Within r2SCAN meta-GGA, substitutional Co on the Ni site (CoNi) (site 2 of 2) in Ni2MgAsO6 (R3) (1 of 8 replaced) is found to have a lattice constant a of 4.917 Å, a lattice constant c of 13.55 Å, a mean distance from the doped site to its 6 nearest neighbours of 1.909 Å and a change in volume per atom of -0.253 %.

gamma-Nb5Si3 was studied in DFT (PBEsol), where its lattice constant a equals 7.508 Å and its lattice constant c equals 5.224 Å. As measured, it has a = 7.53 Å (Mn5Si3 type, carbon-stabilised).

Within r2SCAN meta-GGA, substitutional Zn on the Al site (ZnAl) (site 6 of 6) in Al6GaP2As5 (R3m) (1 of 18 replaced) is found to have a lattice constant a of 3.974 Å, a lattice constant c of 68.01 Å, a mean distance from the doped site to its 4 nearest neighbours of 2.418 Å and a change in volume per atom of -0.103 %.

Within DFT (PBEsol), FeCo2 (P-3m1) is found to have a lattice constant a of 3.939 Å, a lattice constant c of 4.832 Å, a density of 8.887 g/cm³, a mean distance to the nearest neighbour of 2.400 Å and a shortest distance between two atoms of 2.392 Å.

Substitutional As on the Cu site (AsCu) in chalcostibite CuSbS2 (Pnma) (1 of 8 replaced) was studied in r2SCAN meta-GGA, where its lattice constant a equals 6.130 Å, its lattice constant b equals 3.739 Å, its lattice constant c equals 15.18 Å, its mean distance from the doped site to its 4 nearest neighbours equals 2.663 Å and its change in volume per atom equals 3.850 %.

GaMoTa2 (P4/mmm) was studied in r2SCAN meta-GGA, where its lattice constant a equals 3.340 Å, its lattice constant c equals 5.924 Å, its density equals 13.26 g/cm³, its mean distance to the nearest neighbour equals 2.786 Å and its shortest distance between two atoms equals 2.784 Å.

Substitutional Mg on the Cd site (MgCd) in SnCdAsSb (Cc) (1 of 8 replaced) was studied in r2SCAN meta-GGA, where its lattice constant a equals 8.996 Å, its lattice constant b equals 9.004 Å, its lattice constant c equals 7.626 Å, its mean distance from the doped site to its 4 nearest neighbours equals 2.725 Å and its change in volume per atom equals -0.201 %.

Within r2SCAN meta-GGA, substitutional Ni on the Pd site (NiPd) (4-fold site) in Pd2Si (P31m) (1 of 18 replaced) is found to have a lattice constant a of 6.424 Å, a lattice constant c of 3.504 Å, a mean distance from the doped site to its 4 nearest neighbours of 2.330 Å and a change in volume per atom of -1.196 %.